Simulation summary

Formula; Case; Functional; Remark; Initial-state Ga 1s core-level shift (CLS) from the mean Ga binding energy in the defect-free film [eV]; Defect-induced initial-state shift in the Ga 1s binding energy of the same atom [eV]
amorphous InGaZnO4 (cooled at 3 K/ps); "Ga atom (neighbours O at 1.84, 1.87 and 1.89 Å; H at 1.52 Å; nearest metal Zn at 2.97 Å; 1.52 Å from the defect) at an O vacancy holding one H (charge -1; as H on metal; the missing O was bonded to 1 In, 1 Ga and 2 Zn; nearest metals Ga at 1.2 Å, Ga at 1.7 Å, Ga at 2.8 Å, Zn at 3.0 Å and In at 3.3 Å)"; r2SCAN meta-GGA; "not checked against measurements; a learned potential made the glass; it may ionize in a larger cell; metals trap two of the electrons, and in HSE06 such forms are almost never as stable as charge +1; without the cell's charged background, about 0.2 eV higher per unit of positive charge; with the core hole its sign may differ"; 0.22; 0.05